{"formula": "Hf2ZrSe4Te2", "sg": "P-3m1, No. 164", "xc": "DFT-r2SCAN", "remark": "doubtful: it includes the strain energy of another functional's geometry", "ΔEf [eV atom⁻¹]": -1.4}
{"formula": "Cu2CrS4", "sg": "I-42m, No. 121", "xc": "r2SCAN+rVV10", "ΔEf [eV atom⁻¹]": -0.5}
{"formula": "GaAl3SbPAs2", "sg": "Imm2, No. 44", "case": "ordered Imm2 structure with 50% unlike-atom pairs", "xc": "BEEF-vdW", "remark": "doubtful: it includes the strain energy of another functional's geometry", "ΔEf [eV atom⁻¹]": -0.4}
{"formula": "TiSnS2Se2", "sg": "C2/m", "xc": "rVV10", "ΔEf [eV atom⁻¹]": -0.8}
{"formula": "Mn3Pd2Ni", "sg": "Imma", "xc": "PET-OMat-S (machine-learned potential)", "ΔEf [eV atom⁻¹]": -0.1}
{"formula": "ordered Hf0.5Ti1.5Si", "sg": "Fmm2, No. 42", "xc": "PET-OMat-S (machine-learned potential)", "ΔEf [eV atom⁻¹]": -0.7}
{"formula": "Ga3AlN2P2", "sg": "Pm, No. 6", "xc": "DFT-PBEsol", "ΔEf [eV atom⁻¹]": -0.4}
{"formula": "ordered SnSe1.25S0.75", "sg": "Pm, No. 6", "xc": "r2SCAN+rVV10", "ΔEf [eV atom⁻¹]": -0.5}